tetragonal Ti$_{15}$ScO$_{32}$ (P-4m2) was studied in r²SCANh (remark: the magnetic order is undecided), where its maximum local magnetic moment equals 0.22 μ_B and its saturation magnetic polarisation J$_s$ equals 0.02 T.
The (112) surface of Ta4NiAl (P4/mcc) (no spin) was studied in r2SCAN, where its vacuum work function equals 4.32 eV.
Within r2SCAN, trigonal Al$_2$NbTi$_3$C$_2$ (P3m1) is found to have a B$_0$ of 158 GPa.
Within r2SCAN, monoclinic MoScO$_4$ (C2/m) is found to have a formation energy per atom of -2.81 eV per atom.
Within r²SCAN+U, Cr2O3 (R-3c) is found to have a ρ$_{calc}$ of 5.20 g/cc. In the lab, it shows a density of 5.21 g/cm³ (eskolaite, 298 K).
Within r2SCAN, the ThCr2Si2-type Rh$_2$BaAs$_2$ (105) surface (I4/mmm) is found to have a surface energy σ of 0.76 J m-2.
cubic GaLa$_3$N (Pm-3m) was studied in r2SCAN, where its shear modulus μ equals 45 GPa and its E-modulus equals 110 GPa.
Within evGW0 from r²SCAN, orthorhombic NaCN$_2$H (Pbcm) is found to have an evGW0 direct band gap of 7.72 eV.
hexagonal NiLa$_2$Sb$_2$ (P6$_3$/mmc) was studied in r2SCAN, where its calculated bandgap equals 0.00 eV.
Within r2SCAN, gamma-CuTi-type AgZr is found to have a magnetization M of 0.00 μB/atom.
Within r2SCAN, hexagonal Ba$_8$Zn$_7$PdC$_8$O$_{24}$F$_{16}$ (P-6) is found to have a formation energy per atom of -2.51 eV per atom.
the orthorhombic BeTi$_2$B$_3$ (010) surface (Pmm2) was studied in r2SCAN, where its surface energy σ equals 3.77 J m-2.